Ir3Bi2S2 (C2/m, No. 12) by DFT (r2SCAN) → colour CIELAB (L*) 73, colour CIELAB (a*) -1, colour CIELAB (b*) -1, colour CIELAB (C*) 2
Ag2Au8Al3 (Cmmm, No. 65) by DFT (r2SCAN) → colour CIELAB (L*) 88, colour CIELAB (a*) 2, colour CIELAB (b*) 5, colour CIELAB (C*) 6